Calculated properties

Task: estimate the r²SCAN+rVV10 result for a Cl atom (in BCl; bonded to B) of the adsorbed product of the step O-H* + O-BCl2* → (O)2BCl* + HCl (earlier: BCl3 binds at O-H and loses Cl as HCl) on am-InGaZnO4 with a surface OH concentration of 6.9 per nm² (θ = 0.86 nm⁻²) (remark: one small patch, and a learned potential made the glass; the surface is metastable, as it has a lower form; the product may have lower forms).
Answer: chlorine–boron bond length 1.83 Å and height z (z = 0 at the top heavy atom of the adsorbate-free surface) 1.5 Å